With ωB97M-V/SMD//B3LYP-D4, we obtain for the second transition state in the aqueous cleavage of the Ta-N bond of TaO(OH)2-NHTaO(OH)2 (a cluster model of the oxidised surface of a nitride of Ta) by H2O2 (keeping its O-O bond) (3 further explicit waters, etchant at 1 mol/L, a path on which the metal first binds the new group; at this point: 2 H transfers) a Ta–N(leaving group) Wiberg bond index of 0.39, a charge of the central Ta in Knizia's intrinsic atomic orbital scheme of 1.95 e and an IAO atomic charge on the departing N atom of -0.96 e.
With ωB97M-V/SMD//B3LYP-D4, we obtain for the intermediate in the aqueous cleavage of the Ta-N bond of TaO(OH)2-NHTaO(OH)2 (a cluster model of the oxidised surface of a nitride of Ta) by HO2⁻ (keeping its O-O bond) (3 further explicit waters, etchant at 1 mol/L, a path on which the metal first binds the new group; at this point: with the bond whole and a new group other than water on the metal) a Ta–N(leaving group) Wiberg bond index of 0.41, a charge of the central Ta in Knizia's intrinsic atomic orbital scheme of 1.96 e and an IAO atomic charge on the departing N atom of -0.97 e.